DFT results

ZnMg<sub>7</sub>Sb<sub>8</sub>F<sub>40</sub> (P1) by r²SCAN → density 4.25 g/cm³, energy above competing phases 39 meV/atom, cohesive energy 4.19 eV/atom
Ga<sub>25</sub>In<sub>7</sub>N<sub>32</sub> (P-43m), no spin by r2SCANh → density 6.41 g/cm³
zincite (zinc(II) oxide), no spin by r²SCAN → density 5.70 g/cm³, cohesive energy 3.77 eV/atom [experiment: ZnO (P63mc): cohesive energy = 3.78 eV per atom (printed per chemical bond, four bonds per atom pair); ZnO (zincite, P63mc): density = 5.67 g/cm³]
BiIn<sub>2</sub>As (P-4m2) by r2SCAN+rVV10 → density 6.51 g/cm³, energy above competing phases 45 meV/atom, cohesive energy 2.88 eV/atom, states at Fermi level 0.01 per eV per atom
Ca15Bi32ZnO64 (C2/m) by r²SCAN → density 7.24 g/cm³, energy above competing phases 31 meV/atom, cohesive energy 4.38 eV/atom
Ga<sub>4</sub>Co<sub>2</sub>Tc (R-3m) by r²SCAN → density 8.56 g/cm³, energy above competing phases 80 meV/atom, cohesive energy 3.99 eV/atom, states at Fermi level 0.40 per eV per atom
GaBaN (P4/nmm) by r²SCAN → density 5.54 g/cm³, energy above competing phases 96 meV/atom, cohesive energy 3.80 eV/atom, states at Fermi level 0.28 per eV per atom
Sn<sub>3</sub>PdK (I4mm) by r²SCAN → density 6.16 g/cm³, energy above competing phases 16 meV/atom, cohesive energy 3.26 eV/atom, states at Fermi level 0.45 per eV per atom
GaTmS<sub>3</sub> (Ama2) by r2SCAN+rVV10 → density 4.52 g/cm³, energy above competing phases 40 meV/atom
CdAg<sub>2</sub>GeS<sub>4</sub> (Pmn2<sub>1</sub>) by r2SCAN+rVV10 → density 4.86 g/cm³, energy above competing phases -9 meV/atom, cohesive energy 3.43 eV/atom [experiment: density = 4.8334 g/cm³ (orthorhombic, Pmn2_1, X-ray density)]
Zn<sub>8</sub>ScSi<sub>7</sub>Sb<sub>16</sub> (I-4) by HSEsol → density 5.16 g/cm³, energy above competing phases 107 meV/atom
Cu<sub>28</sub>La<sub>3</sub>SiO<sub>48</sub> (P1) by r2SCAN+U → density 6.38 g/cm³, energy above competing phases 162 meV/atom
Mg<sub>5</sub>Sr (P6/mmm), no spin by r2SCAN+rVV10 → density 2.09 g/cm³, cohesive energy 1.89 eV/atom, states at Fermi level 0.524 per eV per atom
Na2Zn3 (Immm) by r²SCAN → density 3.76 g/cm³, energy above competing phases 47 meV/atom, cohesive energy 1.34 eV/atom, states at Fermi level 0.29 per eV per atom
ZnMgSi<sub>2</sub>As<sub>4</sub> (I-4) by r²SCAN → density 4.12 g/cm³, energy above competing phases 14 meV/atom, cohesive energy 3.34 eV/atom
chalcopyrite CuTlSe<sub>2</sub> by r²SCAN → density 6.88 g/cm³, energy above competing phases -1 meV/atom, cohesive energy 3.06 eV/atom, states at Fermi level 0.03 per eV per atom [experiment: density = 7.11 g/cm³ (chalcopyrite, L.T.)]